compound, space group, functional, remark, total magnetic moment per atom [Bohr magnetons per atom], experiment
Ra2SnO4, I4/mmm, r2SCANh, -, 0.00, -
Mn2CrI6, P21/c, r2SCAN+U+rVV10, the magnetic order is undecided, 0.00, -
B4C3, I-43d, DFT-r2SCAN, -, 0.00, -
CsInI4, P6222, DFT-PBE, -, 0.00, -
LaAgO3, Pbcm, DFT-r2SCAN, -, 0.00, -
KBa2Te2, P4/nmm, r2SCAN+rVV10, -, 0.00, -
CrO2, P41212, r2SCAN+U, the magnetic order is undecided, 0.67, "CrO2 (tetragonal, P42/mnm): saturation moment per atom 0.667 μB (low temperature)"
double perovskite Ba2YBiO6, -, r2SCANh, -, 0.00, -